DFT (LDA) run on CuHg2GaTe4 [I-42m] finished: volume = 30.0 Å³ per atom
SevenNet-l3i5 (machine-learned potential) run on Ca2 O4 Pd1 [Cmmm] finished: volume = 14.8 Å³ per atom
HSE12 run on Cd3 S3 Se1 Zn1 [P3m1] finished: theoretical band gap = 2.12 eV
DFT-r2SCAN run on C4 Ge1 Si3 Ta2 [I-4m2] finished: density = 6.899 g/cm³, mean distance to the nearest neighbour = 1.998 Å, lattice constant a = 3.302 Å, lattice constant c = 25.03 Å, mean distance from the Ta site to its 4 nearest neighbours = 2.088 Å
N12 run on Br4 Hf1 I2 Rb2 [C2/m], +2.4% uniaxial strain along [010], other dimensions held finished: mean electronic relative permittivity = 3.373, long-wavelength refractive index (mean over directions) = 1.837
BEEF-vdW run on AlB2P2Sb [P3m1] (remark: doubtful) finished: mean electron effective mass = 0.23 electron masses
DFT-HSE06 run on Cs1 Li1 Te1 [P-6m2] finished: theoretical band gap = 2.70 eV
DFT-PBEsol run on Al1 Cd1 Ir1 Ti1 [F-43m] finished: bulk modulus = 171 GPa
AM05 run on Bi1 Ti2 [I4/mmm], +2% biaxial strain in the (100) plane finished: density of states within about 0.2 eV of the Fermi level = 1.292 states/eV per atom
DFT-r2SCAN run on Pt3Cd2Cu [P-3m1] finished: density of states within about 0.2 eV of the Fermi level = 0.513 states/eV per atom, Drude plasma energy (mean over directions) = 6.688 eV, Drude plasma energy (in the basal plane) = 6.816 eV, Drude plasma energy (along c) = 6.424 eV, resistivity times mean free path, ρλ (mean over directions) = 8.421 10⁻¹⁶ Ω m², resistivity times mean free path, ρλ (in the basal plane) = 7.474 10⁻¹⁶ Ω m²
rVV10 run on Hf2SnPtS8 [P3m1] (remark: without LO-TO splitting) finished: highest zone-center phonon frequency = 341 cm⁻¹
MACE-MPA-0 (machine-learned potential) run on Mn1 Ni7 [Fm-3m] finished: longitudinal speed of sound in a polycrystal = 6.134 km/s, transverse speed of sound in a polycrystal = 3.326 km/s, elastic Debye temperature = 494.4 K